MS1 predicts that the point defect $\mathrm{Se_{B}}$ in AlB2-type yttrium diboride in P6/mmm (sublattice concentration 1/36) (remark: doubtful: it includes the strain energy of another functional's geometry) has a substitution energy E$_{sub}$ of -0.03 eV.

rVV10 predicts that the point defect $\mathrm{Ga_{Se}}$ in AgSe$_{2}$NbO$_{7}$ in Cmcm (sublattice concentration 1/8) has a substitution energy E$_{sub}$ of -1.11 eV.

DFT (LDA) gives a (101)-oriented surface of Zr-Au compound ZrAu in P4/mmm (9.8 Å thick) (remark: doubtful: it includes the strain energy of another functional's geometry) a surface energy γ of 1.70 J/m².

DFT-r2SCAN predicts that the zirconium nickel gallium antimonide Zr$_{2}$Ni$_{4}$GaSb in C2/m has an a of 7.159 angstrom, a unit-cell parameter b of 4.133 angstrom, a cell parameter along the c axis of 8.178 angstrom, a volumetric mass density of 8.354 g/cm³, an average nearest-neighbor distance ⟨d$_{NN}$⟩ of 2.531 angstrom and a mean nearest-neighbour (NN) distance of gallium for a coordination number of 6 of 2.476 angstrom.

HSE12 predicts that the Ca$_{2}$GaGeAs (010) surface in P2$_{1}$/m (8.3 Å thick) has a calculated band gap of 0.47 eV.

PET-OMat-S (machine-learned potential) predicts that Hf3NbC2Si2 in P3m1 has an elastic tensor component C$_{44}$ of 132.2 GPa, an isotropic Poisson ratio (VRH) of 0.252, a longitudinal acoustic velocity (polycrystalline average) of 5.619 km/s, a speed of sound (shear waves, polycrystal) of 3.237 km/s and a Debye temperature (elastic) of 432.0 K.

DFT (LDA) predicts that Rb$_{2}$TeCl$_{4}$I$_{2}$ in I4/m has a volume per atom of 30.5 Å³ per atom.

DFT-r2SCAN predicts that a (100)-oriented surface of Au-Ag-In compound Au$_{6}$Ag$_{2}$In in C2/m (8.7 Å thick) has a mean density of states in a window of roughly ±0.2 eV centred on E$_{F}$ of 0.295 states/eV per atom.

optB88-vdW gives the neutral point defect $\mathrm{Ga_{In}}$ in ordered In$_{0.25}$Ga$_{0.75}$N in Pmm2 (32-atom host supercell, chemical potentials taken from the elemental phases) (remark: doubtful: it includes the strain energy of another functional's geometry) a formation energy E$_{f}$ of -1.61 eV.

vdW-DF3-opt2 gives a neutral Te-on-Se antisite (site 1 of 4) in GaAlTeSe in P3m1 (48-atom cell, from the pure elements) a formation energy E$_{f}$ of 0.39 eV.

DFT (LDA) predicts that the point defect $\mathrm{Co_{Pd}}$ in a sheet of iron palladium oxide FePd$_{2}$O$_{6}$ (sublattice concentration 1/8) (remark: doubtful: it includes the strain energy of another functional's geometry) has a substitution energy E$_{sub}$ of -2.64 eV.

DFT-r2SCAN gives the Ta-Au compound Ta$_{3}$Au$_{2}$ in I4/mmm a volumetric mass density of 17.73 g/cm³, an average nearest-neighbor distance ⟨d$_{NN}$⟩ of 2.828 angstrom and a mean nearest-neighbour (NN) distance of gold for a coordination number of 14 of 3.024 angstrom.

DFT (LDA) gives the point defect $\mathrm{Ge_{O}}$ in pyrite iridium oxide (sublattice concentration 1/32) a mean density of states in a window of roughly ±0.4 eV centred on E$_{F}$ of 0.596 states/eV per atom.

DFT-HSE06 gives the (001) surface of KInS in Cmcm (6.0 Å film) a calculated band gap of 2.10 eV.

DFT-HSE06 predicts that a neutral Ti vacancy (site 2 of 2) in Cr3HfTi2N6 in P3m1 (48-atom cell, from the pure elements) (remark: doubtful: it includes the strain energy of another functional's geometry) has a formation energy E$_{f}$ of 2.99 eV.

DFT-HSE06 predicts that the ZnGaNO (010) surface in Pmc2$_{1}$ (5.6 Å thick) has an average nearest-neighbor distance ⟨d$_{NN}$⟩ of 1.853 angstrom, a slab thickness between the outermost nuclei of 3.671 angstrom and a minimum distance between any two atoms of 1.819 angstrom.